DFT results

* 4H-SnS2 (#186), two-dimensional structure, 3 layers: r2SCAN electron affinity 5.34 eV [expt.: SnS2 (P-3m1): electron affinity 4.24 eV]
* chalcopyrite CdSnAs2(110) (#122), 8.7 Å film: PBEsol computed Eg (direct) 0.746 eV [expt.: bulk CdSnAs2 (chalcopyrite, I-42d): band gap 0.26 eV (0 K)]
* PtS2 (P-3m1), sheet, 4 layers: PBE electron affinity 4.70 eV
* YGe3 (Cmcm), (001) surface, 7.8 Å film: r2SCAN N(E) within ~0.2 eV of EF 0.361 states/eV per atom
* orthorhombic PdSeS(100) (#29), 5.7 Å film: HSE03 WF 5.21 eV
* orthorhombic Li3Bi (#71): r2SCAN atomic volume 18.8 Å3/atom
* tetragonal PbSnO2 (#99), two-dimensional structure, 3 layers: HSE06@PBE (remark: doubtful) ionization potential (IP) 6.01 eV
* orthorhombic In2Al2AsSb3 (#25), titanium-on-indium substitution (next to 4 Sb), 12.5% Ti: r2SCAN computed maximum gap around the Fermi energy 0.421 eV, computed E_gap (HOMO-LUMO) 0.421 eV
* monoclinic Cu3Al (#11), neutral copper-site vacancy (next to 5 Al and 7 Cu), 32-atom cell, Cu-rich: r2SCAN (remark: doubtful: it includes the strain energy of another functional's geometry) defect formation energy 0.94 eV
* AgGaAsBr (Cc), (010) surface, 12.5 Å film: WC ionization potential (IP) 4.75 eV
* InAlN2 (P3m1), neutral N interstitial, 36-atom cell, from the pure elements: r2SCAN defect formation energy 2.87 eV
* ScSiGeNbTe8 (Cm): PET-OMAD-S (machine-learned potential) atomic volume 27.2 Å3/atom
* monoclinic Be2Br3Cl (#8): PBE+D3(BJ) direction-averaged optical dielectric constant 2.986, isotropically averaged refractive index n(λ → ∞) 1.728
* orthorhombic SnSiO4 (#65): HSEsol computed maximum gap around the Fermi energy 3.964 eV, computed E_gap (HOMO-LUMO) 3.964 eV
* AgAl (R-3m): EAM (force field) (remark: doubtful: it relaxed to a cell whose proportions differ from the given one's by over 8%) atomic volume 16.6 Å3/atom
* monoclinic In2Te2S (#8): PBE crystallographic density Dx 4.954 g/cm3, nearest-neighbor distance averaged over all atoms 2.663 angstrom, a 14.31 angstrom, lattice constant b 4.259 angstrom, lattice parameter c 6.190 angstrom, angle β between the conventional lattice vectors a and c 113.3 degrees
* CuPt-type InGaAs2(11-20), 4.2 Å film: LDA ionization potential (IP) 5.38 eV
* thorite (ThSiO4), yttrium-on-thorium substitution, 1 in 8: PBEsol energy of substitution 3.35 eV
* fluorite CaF2, neutral calcium-site vacancy, 24-atom cell: PBEsol average outward displacement of the defect's nearest neighbors 0.145 angstrom, maximum host-atom displacement Δr_max 0.145 angstrom
* Ga2AlSb3 (Imm2), (100) surface, 8.7 Å film: PBEsol surface energy 0.58 J/m²
* B2 CoSi(110), 9.7 Å film: PBEsol nearest-neighbor distance averaged over all atoms 2.324 angstrom, separation of the film's two opposite outermost atomic planes 7.972 angstrom, shortest nearest-neighbor distance 2.267 angstrom
* CsRbPdBr6 (F-43m): PET-OMAD-S+D3(BJ) (machine-learned potential) atomic volume 28.9 Å3/atom
* Hf2Ti6CN7 (I4/mmm), Pb substituting for Ti (next to 1 C and 5 N), 1 in 12: PBEsol a 6.173 angstrom, lattice parameter c 8.766 angstrom, mean distance between the dopant and its 6 nearest neighbours 2.345 angstrom, atomic volume change ΔΩ/Ω0 4.350 %
* cubic PdSe2(001) (#205), 6.2 Å film: PET-OMat-S (machine-learned potential) surface energy 0.20 J/m²
* monoclinic CuP2 (#14), neutral phosphorus on the copper site, 24-atom cell: r2SCAN average outward displacement of the defect's nearest neighbors 0.126 angstrom, maximum host-atom displacement Δr_max 0.354 angstrom
* Nb2CN (P-6m2), Sb substituting for Nb, 5.56% Sb: revTPSS N(E) within ~0.4 eV of EF 0.474 states/eV per atom
* NaLiMnTa3O8 (R3m): PBEsol crystallographic density Dx 7.503 g/cm3, nearest-neighbor distance averaged over all atoms 2.025 angstrom, a 6.054 angstrom, lattice parameter c 15.81 angstrom, mean interatomic distance between lithium and its 4 nearest neighbouring atoms 2.165 angstrom, mean interatomic distance between sodium and its 4 nearest neighbouring atoms 2.171 angstrom
* monoclinic NbWSn2S8 (#8), two-dimensional structure, 1 layer: PBE+D3(BJ) WF 5.91 eV
* monoclinic MgCd2O3 (#8): r2SCAN crystallographic density Dx 5.577 g/cm3, nearest-neighbor distance averaged over all atoms 2.078 angstrom, mean interatomic distance between cadmium and its 4 nearest neighbouring atoms 2.177 angstrom
* hexagonal Mg2Sn3O8 (#186), zinc-on-magnesium substitution (4-fold site), 1 in 4: HSE06@PBE computed maximum gap around the Fermi energy 3.772 eV, computed E_gap (HOMO-LUMO) 3.772 eV
* SiGe (R-3m), C substituting for Ge, under -1% of biaxial strain in the (0001) plane ({111} on the underlying cubic axes), 1 in 14: MACE-MPA-0 (machine-learned potential) energy of substitution 1.57 eV
* tetragonal Al5As2Sb3(100) (#119), 4.2 Å film: PBE electron affinity 3.72 eV